DFT results

MS-PBEl run on orthorhombic ScNiGa in No. 74 finished: N(E) within ~0.4 eV of E_F = 0.648 states/eV per atom
HISS run on tetragonal VCoGe₂ in No. 129 finished: cell volume per atom = 13 Å³/atom